Computed values

crystal  space group  case  method  result
monoclinic Cr2SrSiO6  Cc  -  PBE+U  magnetic moment 0.60 Bohr magnetons per atom
monoclinic MgCd2ZnO4 (magnesium cadmium zinc oxide)  Pm  +0.8% equibiaxial strain in (100)  MACE-MPA-0 (machine-learned potential)  atomic volume 14.4 Å³/atom